Calculated properties

We ran HSE06 hybrid DFT on Li substituting for Na in NiNaSO4F (C2/c, no. 15) (on 1 of 4 sublattice sites) (remark: not the ground state) and found that its calculated largest energy gap near the Fermi level is 5.394 eV, its calculated electronic gap between occupied and empty levels is 5.394 eV, its total magnetic moment per cell is 8 Bohr magnetons and its maximum local spin moment is 1.785 Bohr magnetons.
We ran rVV10 on Co substituting for S (site 3 of 8) in AsS2 (P21, no. 4) (on 1 of 16 sublattice sites) (remark: doubtful) and found that its calculated largest energy gap near the Fermi level is 0.316 eV.